Calculated properties

Compound & Symmetry & Method & Formation energy [eV/atom] & observed \\
\hline
Ba5H2O2I4 & P-4 & r2SCAN+rVV10 & -2.0 & - \\
Sr-Pd-Tl compound SrPdTl$_{2}$ & Cmcm & r2SCAN+rVV10 & -0.5 & - \\
Ba-Au-Cd compound BaAu$_{4}$Cd$_{2}$ & I4/mmm & DFT (r2SCAN) & -0.5 & - \\
titanium copper antimonide (Ti$_{5}$CuSb$_{2}$) & I4/mcm & DFT (r2SCAN) & -0.4 & - \\
Sr-Pd-Tl compound SrPd$_{2}$Tl$_{3}$ & P6/mmm & DFT (r2SCAN) & -0.3 & - \\
Ca-Pd-Zn compound CaPd$_{2}$Zn$_{3}$ & P6/mmm & DFT (r2SCAN) & -0.6 & - \\
orthorhombic Ag$_{3}$Sn & - & DFT (r2SCAN) & 0.0 & formation enthalpy -16.8 kJ/mol, or -0.0435 eV/atom (298 K) \\
Pb$_{3}$TeO$_{4}$I$_{2}$ & Amm2 & DFT (r2SCAN) & -1.1 & - \\